Computed values

Co3In2 (space group P4/mmm) by DFT-r2SCAN (remark: doubtful: two programs disagree under PBEsol) → ρ_calc 9.412 g/cc
rhombohedral MoS2, +6.75% shear strain between [11-20] and [0001] by HSE06+D3 (remark: doubtful) → CBM effective mass 0.60 m0 [observed: MoS2 (P63/mmc): electron mass = 0.85 m_e (approximate, electron-doped surface layer, density of order 1e13 cm-2, ARPES)]